We ran HSE06 (relaxed in HSE06) on F on O's site in amorphous InGaZnO4 of low density (4.75 g/cm³) (remark: a learned potential made the glass; not checked against measurements; some of its traps are shallow in r2SCAN, and may ionise in a larger cell) and found that its site-to-site standard deviation of the +1/-1 thermodynamic transition level is 0.26 eV.
We ran HSE06 hybrid DFT on F on O's site in amorphous In-Ga oxide (In:Ga = 1:1) (remark: a learned potential made the glass; not checked against measurements; some sites trap no further electrons; some of its traps are shallow in r2SCAN, and may ionise in a larger cell) and found that its site-to-site standard deviation of the +1/-1 thermodynamic transition level is 0.31 eV.
We ran HISS on interstitial hydrogen in amorphous indium zinc oxide (In:Zn = 2:1) (remark: a learned potential made the glass; not checked against measurements; some of its traps are shallow in r2SCAN, and may ionise in a larger cell) and found that its site-to-site standard deviation of the +1/-1 thermodynamic transition level is 0.28 eV, its standard deviation over sites of the transition level ε(+1/-1), including any exothermic hop at each charge is 0.26 eV and its site-to-site spread (1σ) in the (+1/-1) defect level with only the hydride included in charge state -1 is 0.26 eV.
We ran HSE06 hybrid DFT on F_O in amorphous In-Ga-Zn-O (In:Ga:Zn = 5:1:6) (remark: a learned potential made the glass; not checked against measurements; some sites trap no further electrons; some of its traps are shallow in r2SCAN, and may ionise in a larger cell) and found that its site-to-site standard deviation of the +1/-1 thermodynamic transition level is 0.29 eV.
We ran DD-PBE0 on N on O's site in amorphous In-Ga-Zn oxide (In:Ga:Zn = 2:1:1) (remark: a learned potential made the glass; not checked against measurements, and a related check on crystals missed; a single hole may be bound too weakly) and found that its site-to-site standard deviation of the +1/0 thermodynamic transition level is 0.42 eV, its site-to-site standard deviation of the 0/-1 thermodynamic transition level is 0.38 eV, its σ[ε(+1/0) − EV] over sites is 0.41 eV and its σ[ε(0/-1) − EV] over sites is 0.41 eV.
We ran HISS on N_O in amorphous In-Ga-Zn-O (In:Ga:Zn = 1:1:2) (remark: a learned potential made the glass; not checked against measurements, and a related check on crystals missed) and found that its site-to-site standard deviation of the +1/-1 thermodynamic transition level is 0.35 eV and its σ[ε(+1/-1) − EV] over sites is 0.34 eV.
When substitutional hydrogen on an oxygen site, H_O, in amorphous indium gallium zinc oxide (In:Ga:Zn = 4:2:3) is calculated with HISS (remark: a learned potential made the glass; not checked against measurements; leaves out sites that trap nothing; some of its traps are shallow in r2SCAN, and may ionise in a larger cell), the site-to-site standard deviation of the +1/-1 thermodynamic transition level is 0.27 eV and the standard deviation over sites of the transition level ε(+1/-1), including any exothermic hop at each charge is 0.23 eV.
We ran HISS on the N-for-O substitution in amorphous In-Ga oxide with 3 In to every 1 Ga (remark: a learned potential made the glass; not checked against measurements, and a related check on crystals missed) and found that its site-to-site standard deviation of the +1/-1 thermodynamic transition level is 0.27 eV and its σ[ε(+1/-1) − EV] over sites is 0.29 eV.